With rev-vdW-DF2, we obtain for a 2D form of FeI2 [No. 164] (2-layer) (remark: not the ground state) a density of states within about 0.2 eV of the Fermi level of 1.105 states/eV per atom, a spin polarisation near the Fermi level of -96.75 % and a largest spin moment on one atom of 3.361 μB.
With DFT-LDA, we obtain for the (100) surface of PdNi [C2/m] (12.8 Å film) a density of states within about 0.2 eV of the Fermi level of 1.685 states/eV per atom, a spin polarisation near the Fermi level of -78.47 % and a largest spin moment on one atom of 0.847 μB.
With RPBE, we obtain for Ti2CN [No. 164] a density of states within about 0.2 eV of the Fermi level of 0.421 states/eV per atom and a mean Fermi velocity of 3.753 10⁵ m/s.
With r2SCAN meta-GGA, we obtain for a (1 0 0)-oriented surface of CoNi2Si6 [No. 139] (5.7 Å thin film) a density of states within about 0.2 eV of the Fermi level of 0.476 states/eV per atom.
With LDA (VWN), we obtain for a (0 1 0)-oriented surface of TiSi [No. 65] (8.3 Å thin film) a density of states within about 0.2 eV of the Fermi level of 0.859 states/eV per atom.
Calculations on a (0001)-oriented surface of Cu3Sn [No. 194] (8.5 Å thin film) with DFT (PBEsol) yield a density of states within about 0.2 eV of the Fermi level of 0.284 states/eV per atom.
Calculations on the (100) surface of orthorhombic NiGe [Pnma] (10.6 Å film) with WC yield a density of states within about 0.2 eV of the Fermi level of 0.438 states/eV per atom.
With DFT (PBEsol), we obtain for a (1 1 1)-oriented surface of bcc W (3.6 Å thin film) a density of states within about 0.2 eV of the Fermi level of 1.757 states/eV per atom.
With RPBE, we obtain for the (11-20) surface of RhCo [P-6m2] (6.6 Å film) a density of states within about 0.2 eV of the Fermi level of 1.268 states/eV per atom, a spin polarisation near the Fermi level of -44.50 % and a largest spin moment on one atom of 2.074 μB.
With DFT (PBEsol), we obtain for a (1 0 0)-oriented surface of TiMo2RuN2 [No. 44] (6.3 Å thin film) a density of states within about 0.2 eV of the Fermi level of 0.654 states/eV per atom.
With DFT (PBEsol), we obtain for a (1 1 0)-oriented surface of TiNbRu2 [No. 123] (6.6 Å thin film) a density of states within about 0.2 eV of the Fermi level of 0.759 states/eV per atom.
With DFT-LDA, we obtain for the (10-10) surface of delta′-NbN [P63/mmc] (10.3 Å film) a density of states within about 0.2 eV of the Fermi level of 0.541 states/eV per atom.
Calculations on the (100) surface of RuNi2Si6 [I4/mmm] (7.8 Å film) with DFT (PBEsol) yield a density of states within about 0.2 eV of the Fermi level of 0.430 states/eV per atom.
Calculations on a 2D form of ordered NbW0.5Mo0.5S4 [No. 8] (1 layer thick) with PBE+D3(BJ) yield a density of states within about 0.2 eV of the Fermi level of 0.475 states/eV per atom.
With DFT (PBEsol), we obtain for a (0001)-oriented surface of hexagonal VSi2 (6.3 Å thin film) a density of states within about 0.2 eV of the Fermi level of 0.803 states/eV per atom, a spin polarisation near the Fermi level of -3.92 % and a largest spin moment on one atom of 0.807 μB.
With DFT (PBEsol), we obtain for Li5Al4 [No. 164] a density of states within about 0.2 eV of the Fermi level of 0.145 states/eV per atom, a shear modulus (Hill average) of 40.20 GPa, a Young's modulus (Hill average) of 92.32 GPa, an elastic constant C11 of 121.5 GPa, an elastic constant C12 of 17.38 GPa and an elastic constant C13 of 3.19 GPa.
Calculations on a (11-20)-oriented surface of NiFe [No. 187] (7.4 Å thin film) with DFT (PBEsol) yield a density of states within about 0.2 eV of the Fermi level of 1.060 states/eV per atom and a largest spin moment on one atom of 2.906 μB.
With DFT (PBEsol), we obtain for a (110) film of Au5Ag (about 8 Å thick ({210} on the underlying cubic axes), with Ni for the outermost Au) (remark: doubtful) a density of states within about 0.2 eV of the Fermi level of 0.905 states/eV per atom and a spin polarisation near the Fermi level of -57.98 %.
With PBE+D3(BJ), we obtain for a sheet of VSnSe4 [P2/m] (1 layer) a density of states within about 0.2 eV of the Fermi level of 0.495 states/eV per atom and a spin polarisation near the Fermi level of 65.59 %.
Calculations on PdNiGe [No. 129] with r2SCAN meta-GGA yield a density of states within about 0.2 eV of the Fermi level of 0.160 states/eV per atom.
With DFT (PBE), we obtain for a (1 0 0)-oriented surface of ZrTi2O [No. 65] (11.7 Å thin film) a density of states within about 0.2 eV of the Fermi level of 0.982 states/eV per atom.
With DFT (PBE), we obtain for dhcp Pd a density of states within about 0.2 eV of the Fermi level of 2.317 states/eV per atom and a mean Fermi velocity of 2.127 10⁵ m/s.
Calculations on a (11-20)-oriented surface of PdPtTe2 [No. 160] (8.0 Å thin film) with DFT (PBE) yield a density of states within about 0.2 eV of the Fermi level of 0.616 states/eV per atom.
Calculations on a (0 0 1)-oriented surface of ZrNi4As2 [No. 136] (9.3 Å thin film) with DFT-LDA yield a density of states within about 0.2 eV of the Fermi level of 0.829 states/eV per atom.
Calculations on Ge2MnTe4 [No. 160] with DFT-LDA yield a density of states within about 0.2 eV of the Fermi level of 0.421 states/eV per atom, a spin polarisation near the Fermi level of 32.85 % and a largest spin moment on one atom of 3.359 μB.
Calculations on a (1 0 1)-oriented surface of L10 PdPt (4.6 Å thin film) with DFT (PBEsol) yield a density of states within about 0.2 eV of the Fermi level of 2.152 states/eV per atom.
With PW91, we obtain for C40 NbSi2 [No. 180] a density of states within about 0.2 eV of the Fermi level of 0.390 states/eV per atom.
With DFT (PBE), we obtain for a (0 0 1)-oriented surface of FeCoSi4 [No. 12] (12.9 Å thin film) (remark: doubtful) a density of states within about 0.2 eV of the Fermi level of 0.571 states/eV per atom.
Calculations on a (1 0 0)-oriented surface of ordered Hf0.5Ti0.5Si [No. 31] (9.2 Å thin film) with DFT (PBEsol) yield a density of states within about 0.2 eV of the Fermi level of 0.477 states/eV per atom.
With DFT (PBEsol), we obtain for Ta2NbTe6 [C2/m] a density of states within about 0.2 eV of the Fermi level of 0.394 states/eV per atom.
With r2SCAN+rVV10, we obtain for a 2D form of GeIn2Te4 [No. 166] (1 layer thick) a density of states within about 0.2 eV of the Fermi level of 0.179 states/eV per atom.
With DFT (PBE), we obtain for L12 Au3Cu a density of states within about 0.2 eV of the Fermi level of 0.306 states/eV per atom and a mean Fermi velocity of 8.143 10⁵ m/s.